First-principles data

1. GaLuSSe2TeZn in P1: DFT-PBEsol lowest optical phonon at the zone centre (negative if imaginary) 39.27 cm⁻¹, mean electronic relative permittivity 7.525, long-wavelength refractive index (mean over directions) 2.743
2. Ag2Se2Sr in P-3m1, on the lattice of SrAg2S2: SevenNet-0 (machine-learned potential) (remark: without LO-TO splitting) top optical phonon 176 cm⁻¹
3. Lu4O9Sr3 in R32: DFT-HSE06 theoretical smallest direct gap 4.751 eV
4. NiCuSn4 in P4/mmm, +1.2% shear strain between [110] and [001]: DFT-PBEsol lowest optical phonon at the zone centre (negative if imaginary) 61.15 cm⁻¹